At the DFT-r2SCAN level, a Zn atom (bonded to 4 O; 2.16 Å from the defect) at an O vacancy holding one H (charge +1; as H on metal; the missing O was bonded to 2 In, 1 Ga and 1 Zn; nearest metals In at 2.1 Å, Zn at 2.2 Å, In at 2.2 Å, Ga at 2.4 Å and In at 3.6 Å) in amorphous mixed oxide of indium, gallium and zinc in the atomic proportions 10:1:1 (remark: such values missed their lab check; a learned potential made the glass) shows a nuclear quadrupole coupling constant C_Q of ⁶⁷Zn of 32.9 MHz and a η_Q of 0.26.

At the DFT-r2SCAN level, the Ga-vacancy pair (Ga_{Zn}–V_{O}) in indium gallium zinc oxide in P2/m (with its cations ordered, on the O site with 3 In + 1 Zn neighbours at a mean 2.12 Å, net spin 1 μB at charge +2 and 0 μB at charge +1, in a metastable form at charge +1) (remark: one charge is never the lowest (negative U); the pair isn't bound at some charges; one vibration describes it poorly; such barriers missed their lab check, and real ones can be far lower) shows a classical barrier to hole trapping by the defect in charge state +1, from configuration-coordinate curves of 0.02 eV.